CdSnF6 (R-3) by PBE (remark: doubtful) -> hole effective mass (harmonic mean over directions) 3.485 m0
SnPtS4, free-standing 2D crystal, +3% uniaxial strain along a shortest lattice vector by PBEsol -> hole effective mass (harmonic mean over directions) 0.497 m0, strain energy E_s 8.212 meV/atom, uniaxial stress (tension positive) 2.411 N/m